Calculated properties

Formula & Case & Functional & Remark & Quadrupole coupling C_Q of ¹⁷O [MHz] & Field-gradient asymmetry η \\
\hline
InGaZnO4 in the amorphous phase & O atom (bonded to 1 In, 1 Ga and 1 Zn; 3.66 Å from the defect) (the higher in coupling of 2 such) at interstitial H (charge +1; as a hydroxyl; nearest metals Ga at 2.5 Å, Zn at 2.5 Å, Zn at 2.7 Å, Ga at 2.7 Å and Ga at 2.8 Å) & r2SCAN & such values missed their lab check; a learned potential made the glass; includes a lasting rearrangement of the glass & 5.28 & 0.24 \\